| formula | case | theory | result |
|---|---|---|---|
| first transition state in the aqueous cleavage of the Si-C bond of Si(OH)F2-CH3 (a cluster model of a low-k organosilicate) by F⁻ with NH4⁺ | 3 further explicit waters, etchant at 1 mol/L, its parts already together, associative path; at this point: Si-F forms | B3LYP-D4/C-PCM | Si–C distance to the leaving group 1.846 Å; magnitude of the unstable-mode frequency 165 1/cm; d(Si–F) of the forming bond 2.250 Å; entering group–reaction centre–leaving group angle 83 ° |
| reactant complex of the gas-phase ligand exchange SiH(CH3)2(N(CH3)2) + AlH3 → SiH2(CH3)(N(CH3)2) + AlH2(CH3) | 2S+1 = 1 | ωB97X-D3(BJ) | length of the Si–C bond that is cleaved in the reaction 1.85 Å; Mayer bond order of the Si–C bond broken in the reaction 1.17; length of the Al–H bond that is cleaved in the reaction 1.61 Å; Mayer bond order of the Al–H bond broken in the reaction 0.94; d(Si–H) for the bond formed by the reaction 3.25 Å; Mayer bond order of the Si–H bond formed in the reaction 0.00 |
| reactant complex of the gas-phase ligand exchange Ga(CH3)3 + Si(CH3)3(N(CH3)2) → Ga(N(CH3)2)(CH3)2 + Si(CH3)4 | 2S+1 = 1 | ωB97X-D3(BJ) | d(Si–C) for the bond formed by the reaction 3.67 Å; Mayer bond order of the Si–C bond formed in the reaction 0.03 |
| homogeneous gas reaction in which SiBr2(CH3)2 and Al(CH3)3 swap ligands to yield SiBr(CH3)3 and Al(CH3)2Br | - | ωB97X-D3(BJ) | Si-C distance (new bond, first product) 1.86 Å; MBO(Si–C) for the new bond in the first product 1.16; q_Hirshfeld(Si) in product 1 0.37 e; r(Al–Br) for the bond formed in the second product 2.27 Å; Al-Br Mayer BO (bond formed, product 2) 1.12; q(Al) (Hirshfeld, second product) 0.55 e |
| intermediate in the aqueous cleavage of the Si-C bond of SiF3-C2H5 (a cluster model of a low-k film, as made or after a plasma) by acid hydrolysis with H3O⁺ | 3 further explicit waters, etchant at 1 mol/L, associative path; at this point: adduct | B3LYP-D4/C-PCM | Si–C distance to the leaving group 1.860 Å; new Si–O bond length 2.016 Å; angle θ between the newly formed bond and the bond to the leaving group (LG) 89 ° |
| gas-phase reaction between SiCl(CH3)3 and SiF2 yielding the insertion product CH3SiCl(CH3)SiF2CH3 | - | ωB97X-D3(BJ) | product Si-C distance for the bond that was broken 3.56 Å; residual Si···C Mayer bond order in the product after cleavage of that bond 0.00; Si-Si distance (new bond in the product) 2.33 Å; Si-Si Mayer bond order (new bond in the product) 0.89; length of the newly formed Si–C bond in the product 1.85 Å; Mayer bond index for the Si-C bond formed in the product 1.15 |
| intermediate in the aqueous cleavage of the Si-C bond of Si(OH)2F-CH2SiH3 (a cluster model of SiC or SiCO) by H3PO4 | 3 further explicit waters, etchant at 1 mol/L, associative path; at this point: adduct | B3LYP-D4/C-PCM | Si–C distance to the leaving group 1.863 Å |
| second transition state in the aqueous oxidation of the Si-C bond of Si(OH)F2-CH2SiH3 (a cluster model of SiC or SiCO) by peracetic acid | 3 further explicit waters, etchant at 1 mol/L, multistep oxidation; at this point: Si-O forms and H transfer | B3LYP-D4/C-PCM | Si–C distance to the leaving group 1.871 Å; magnitude of the unstable-mode frequency 67 1/cm; d(Si–O) of the forming bond 2.491 Å; entering group–reaction centre–leaving group angle 170 ° |
| first saddle point for aqueous NH2O⁻ etching of the Si-C bond of Si(OSiH3)2(OH)-CH3, modelling a low-k organosilicate | 3 further explicit waters, etchant at 1 mol/L, associative path; at this point: 2 Si-O bonds form and H transfer | B3LYP-D4/C-PCM | Si–C distance to the leaving group 1.891 Å; magnitude of the unstable-mode frequency 171 1/cm |
| first transition state in the aqueous cleavage of the Si-C bond of Si(OSiH3)(OH)2-CH3 (a cluster model of a low-k organosilicate) by OH⁻ with N(CH3)4⁺ | 3 further explicit waters, etchant at 1 mol/L, its parts already together, associative path; at this point: Si-O forms | B3LYP-D4/C-PCM | Si–C distance to the leaving group 1.865 Å; magnitude of the unstable-mode frequency 169 1/cm; d(Si–O) of the forming bond 2.363 Å; entering group–reaction centre–leaving group angle 83 ° |
| first saddle point for aqueous NH2O⁻ etching of the Si-C bond of Si(OH)2F-CH3, modelling a low-k organosilicate | 3 further explicit waters, etchant at 1 mol/L, associative path; at this point: Si-O forms | B3LYP-D4/C-PCM | Si–C distance to the leaving group 1.853 Å; magnitude of the unstable-mode frequency 58 1/cm; d(Si–O) of the forming bond 2.655 Å; entering group–reaction centre–leaving group angle 80 ° |
| gas-phase reaction MoH2Cp2 + Si(NH2)4 → MoH2(NH2)Cp + Si(NH2)3(cyclo[CHCHCHCHCH]) | second reactant: a molecular model of an amino group; surface modeled: silicon nitride | ωB97X-D3(BJ) | r(Si–C) for the bond formed in the second product 1.91 Å; Si-C Mayer BO (bond formed, product 2) 0.92; q(Si) (Hirshfeld, second product) 0.45 e |
| gas-phase silyl-transfer TS leading from the reactants Mo(CH2CHCH2)4 and Si2H6 to the products Mo(CH2CHCH2)3(SiH3) and SiH3CH2CHCH2 | reaction path with spin multiplicity 1 | ωB97X-D3(BJ) | bond-forming Si···C distance 2.13 Å; Si–C Mayer bond order (forming bond) 0.58 |
| reactant complex of the gas-phase reaction MoH2Cp2 + Si(OCH3)(OSiH3)3 → MoH2(CH3O)Cp + Si(OSiH3)3(cyclo[CHCHCHCHCH]) | singlet; second reactant: a molecular model of a methoxy group; surface modeled: silica | ωB97X-D3(BJ) | d(Si–C) for the bond formed by the reaction 4.20 Å; Mayer bond order of the Si–C bond formed in the reaction 0.00 |